Computed values

GFN1-xTB (tight binding) gives monoclinic ordered MoS0.75Se1.25 (space group Pm, no. 6) (+1% uniaxial strain along [100], other dimensions held) (remark: doubtful: it relaxed to a cell whose proportions differ from the given one's by over 8%) an average electron effective mass of 0.87 m₀.

PBEsol gives monoclinic ordered Sn0.25Ge0.25Si0.5O2 (space group C2, no. 5) an average electron effective mass of 0.60 m₀.